Simulation summary

Formula  Symmetry  System  Theory  Remark  Result
CaSb2O4  C2/m  neutral hydrogen interstitial, 28-site supercell  r²SCAN+D3(BJ)  -  largest shift of a host atom 0.487 Å
defect wurtzite HC2N3  -  neutral lithium interstitial, 72-atom supercell, referenced to the pure elements  hybrid DFT (HSE06)  doubtful: it includes the strain energy of another functional's geometry  formation energy 3.68 eV
YRu2Ga2B  P4/mmm  iridium-on-ruthenium substitution, 1 of 8 replaced  DFT (r2SCAN)  -  lattice constant a 4.153 Å; lattice constant c 5.434 Å; mean distance from the doped site to its 2 nearest neighbours 2.093 Å; change in volume per atom 0.168 %
(110)-oriented Sc8RuCu2 surface  C2/m  thickness t = 13.4 Å  DFT (PBEsol)  -  surface energy 1.58 J/m²
PbVAsO6  P312  -  DFT (PBEsol)  -  volume 12.7 Å³ per atom
ScFeGa3  Pm-3m  Si substituting for Ga (10-fold site), 1 in 18  r²SCAN+rVV10  -  substitution energy -0.18 eV
In2NP  Pmm2  -  DFT (r2SCAN)  -  lattice constant a 3.834 Å; lattice constant b 11.81 Å; lattice constant c 5.320 Å
CoAl3  P4_2/mnm  -  EAM (force field)  -  lowest optical phonon at the zone centre (negative if imaginary) 118.2 cm⁻¹